DFT results

Within DFT-r2SCAN, B solute at the Σ11 (113)/[1$\bar{1}$0] symmetrical tilt grain boundary of bcc W (solute coverage of one atom per 1.00 nm²) (remark: not checked against measurements) is found to have a free-surface segregation energy from an interstitial site in bulk W (negative if bound), solute left where the cleavage finds it of -3.82 eV.